DFT results

Hg2SO4 (space group P2/c) by B3LYP => computed bandgap energy 3.56 eV